Within r2SCAN+rVV10, Ge₃Te₄ (R-3m) is found to have a volume of 27.2 Å³/atom.

Cs4In3AlSi2P8 (I222) was studied in r2SCAN+rVV10, where its volume equals 28.3 Å³/atom.

Within r2SCAN, RuTaO4 (Cmmm) is found to have a volume of 11.3 Å³/atom.

Zr24N31 (R3) was studied in r2SCAN, where its volume equals 11.3 Å³/atom.

Within HSE06, Mg₂₃OsMo₈O₄₈ (magnesium osmium molybdenum oxide) (P1) is found to have a volume of 10.4 Å³/atom.

HfTe₂ (hafnium(IV) telluride) (P-3m1) was studied in optB86b-vdW, where its volume equals 29.8 Å³/atom.

Within r2SCAN, Na₂W₄O₁₃ (sodium tetratungstate) (P-1) is found to have a volume of 13.8 Å³/atom.

Pt3Si (C2/m) was studied in r2SCAN, where its volume equals 14.9 Å³/atom.

TlInCl2 (P213) was studied in r2SCAN+rVV10, where its volume equals 27.4 Å³/atom.

Within rev-vdW-DF2, Ga6SnO10F2 (C2/m) is found to have a volume of 11.6 Å³/atom.

Within r2SCAN+rVV10, Cu3PaSe4 (P-43m) is found to have a volume of 24.6 Å³/atom.

Nb₅In₂Te₂ (niobium indium telluride) (I4/mmm) was studied in PBEsol, where its volume equals 21.1 Å³/atom.